First-principles data

PBEsol on HSE06 geometries gives a substitutional Y impurity at the Zr site in monoclinic ZrO₂ (charge 0, spin 1/2, about C1 symmetry, nucleus: Zr with 7 O at 2.06 to 2.19 Å, 2.19 Å from the atom with the most spin) (remark: a lower, rearranged state exists) a quadrupolar coupling constant of ⁹¹Zr of -21.9 MHz and a site spin magnetisation (Voronoi-cell integration) of -0.012 electrons.